compound	case	method	result
second transition state in the aqueous cleavage of the Ti-O bond of TiF3-OSi(OH)3 (a cluster model of a silicate of Ti) by HF with H3O⁺	3 further explicit waters, etchant at 1 mol/L, its parts already together, a path on which the metal first binds the new group; at this point: H transfer	B3LYP-D4/C-PCM	length of the Ti–O bond to the leaving group 2.065 Å; imaginary-mode frequency ν_i (magnitude) 500 cm^-1
third transition state in the aqueous cleavage of the Ti-O bond of TiF3-OSi(OH)3 (a cluster model of a silicate of Ti) by HF	3 further explicit waters, etchant at 1 mol/L, a path on which the metal first binds the new group; at this point: Ti-O breaks	B3LYP-D4/C-PCM	length of the Ti–O bond to the leaving group 3.346 Å; imaginary-mode frequency ν_i (magnitude) 54 cm^-1
second transition state for Ti–O bond cleavage by aqueous Cl⁻ in the TiO₂ cluster model Ti(OH)₃-OTi(OH)₃	3 further explicit waters, etchant at 1 mol/L, a path on which the metal first binds the new group; at this point: Ti-O breaks	B3LYP-D4/C-PCM	length of the Ti–O bond to the leaving group 3.113 Å; imaginary-mode frequency ν_i (magnitude) 48 cm^-1
TS1 for Ti–O bond cleavage in Ti(OH)₃-OTi(OH)₃ (TiO₂ cluster model) by aqueous HF₂⁻	3 further explicit waters, etchant at 1 mol/L, a path on which the metal first binds the new group; at this point: Ti-F forms	B3LYP-D4/C-PCM	length of the Ti–O bond to the leaving group 1.781 Å; imaginary-mode frequency ν_i (magnitude) 94 cm^-1; forming Ti–F bond distance 2.703 Å; angle between the incoming and leaving groups at the reaction center 79 deg
first transition state in the aqueous cleavage of the Ti-O bond of TiF3-OSi(OH)3 (a cluster model of a silicate of Ti) by HF2⁻	3 further explicit waters, etchant at 1 mol/L, a path on which the metal first binds the new group; at this point: Ti-F forms and H transfer	B3LYP-D4/C-PCM	length of the Ti–O bond to the leaving group 1.812 Å; imaginary-mode frequency ν_i (magnitude) 92 cm^-1; forming Ti–F bond distance 2.882 Å; angle between the incoming and leaving groups at the reaction center 74 deg